Cu3Sn (No. 194) by r²SCAN, harmonic => RMS displacement of Sn along one axis at 298 K (r2SCAN) 0.0861 Å
stannite CZTS by r²SCAN, harmonic => RMS displacement of Sn along one axis at 298 K (r2SCAN) 0.0905 Å